Relaxed structures from a DFT study of the aqueous cleavage of the Si-Ge bond of SiH2(GeH3)-GeH3 (a cluster model of SiGe) by F⁻; 2 further explicit waters

They can include metastable forms and fragments. Learned potentials proposed many of the starting structures.

The reactants' complex (1 F, 2 Ge, 12 H, 2 O and 1 Si atoms, charge -1, singlet), relaxed in B3LYP-D4 in a continuum of water:
18
pbc="F F F"
Ge -2.133 0.339 0.297
Si -0.35 1.921 0.468
Ge 1.541 1.347 -0.877
F 1.081 -2.735 0.183
O -0.102 -2.084 -1.978
O 0.951 -1.316 2.296
H -2.549 0.16 -1.177
H -1.738 -1.038 0.862
H -3.366 0.841 1.082
H -0.862 3.246 0.018
H 0.066 2.063 1.889
H 2.503 2.548 -1.005
H 1.082 0.954 -2.298
H 2.324 0.163 -0.281
H 0.165 -1.176 -2.179
H 0.376 -2.315 -1.122
H 0.023 -1.047 2.366
H 0.988 -1.872 1.456

The products' complex (1 F, 2 Ge, 12 H, 2 O and 1 Si atoms, charge -1, singlet), relaxed in B3LYP-D4 in a continuum of water:
18
pbc="F F F"
Ge -0.685 1.882 0.158
Si -1.286 -0.213 1.187
Ge 2.79 -0.623 0.115
F -0.335 0.203 2.651
O -0.743 -1.299 -2.476
O -2.209 -0.737 -0.297
H -1.946 2.675 -0.293
H 0.134 1.693 -1.147
H 0.137 2.875 1.025
H -2.513 -0.251 2.038
H -0.424 -1.413 1.007
H 2.331 0.652 0.838
H 4.294 -0.524 -0.199
H 2.534 -1.849 1.008
H 2.01 -0.775 -1.202
H 0.163 -1.055 -2.233
H -2.967 -0.171 -0.51
H -1.285 -1.073 -1.67

An intermediate (1 F, 2 Ge, 12 H, 2 O and 1 Si atoms, charge -1, singlet), relaxed in B3LYP-D4 in a continuum of water:
18
pbc="F F F"
Ge 0.591 0.148 1.309
Si -0.153 -0.706 -0.8
Ge 0.835 -2.978 -0.382
F -0.95 0.998 -1.218
O -2.712 1.93 0.597
O 0.719 3.116 -1.129
H 2.124 -0.021 1.445
H -0.033 -0.671 2.467
H 0.277 1.638 1.596
H 0.679 -0.505 -2.016
H -1.526 -1.264 -0.928
H 0.314 -3.758 0.873
H 0.591 -4.01 -1.537
H 2.389 -3.05 -0.197
H -2.16 2.064 1.382
H -2.083 1.591 -0.079
H 0.99 3.133 -0.199
H 0.108 2.346 -1.183

An intermediate (1 F, 2 Ge, 12 H, 2 O and 1 Si atoms, charge -1, singlet), relaxed in B3LYP-D4 in a continuum of water:
18
pbc="F F F"
Ge -1.767 0.92 0.428
Si -0.578 -0.651 1.771
Ge 0.253 -1.327 -2.347
F -1.651 -1.92 1.93
O 2.362 0.793 -0.752
O 1.086 1.232 1.612
H -2.143 2.154 1.279
H -0.933 1.413 -0.768
H -3.08 0.313 -0.114
H -0.39 -0.255 3.184
H 0.593 -1.328 1.183
H -0.959 -1.758 -1.391
H -0.704 -0.764 -3.505
H 0.405 -2.779 -3.015
H 1.795 0.149 -1.264
H 2.381 1.589 -1.307
H 1.746 1.112 2.312
H 1.585 1.105 0.763

An intermediate (1 F, 2 Ge, 12 H, 2 O and 1 Si atoms, charge -1, singlet), relaxed in B3LYP-D4 in a continuum of water:
18
pbc="F F F"
Ge 0.694 -1.468 1.156
Si 1.471 0.789 1.036
Ge -0.279 -0.532 -2.62
F 3.035 0.548 0.478
O -2.364 0.777 -0.278
O -0.755 1.369 1.822
H 1.36 -2.335 0.066
H -0.833 -1.611 1.025
H 1.099 -2.066 2.525
H 0.947 1.68 -0.014
H 1.754 1.44 2.333
H 1.297 -0.27 -2.492
H -0.118 -2.11 -2.85
H -0.331 -0.188 -4.186
H -1.772 0.396 -0.989
H -2.752 1.569 -0.684
H -1.392 1.157 1.089
H -1.061 0.854 2.584
